First-principles data

Within PBEsol, TaNbCo6 (P-6m2) (+2.4% biaxial strain in the (0001) plane) is found to have an out-of-plane strain ε⊥ for the (0001) orientation of -1.462 %.